Compound, System, Method, Remark, Isotropic hyperfine coupling constant of ¹⁷⁷Hf [MHz], ¹⁷⁷Hf anisotropic hyperfine parameter b (A∥ = a + 2b) [MHz]
zircon-type hafnium orthosilicate, "complex of an oxygen-site vacancy and a silicon-on-hafnium antisite defect, charge +1, spin 1/2, about Cs symmetry, nucleus: Hf with 8 O at 2.10 to 2.28 Å, 3.65 Å from the atom with the most spin", PBEsol on HSE06 geometries, this charge is never the stable one; the isotropic part lacks core polarization, 33.0, 2.49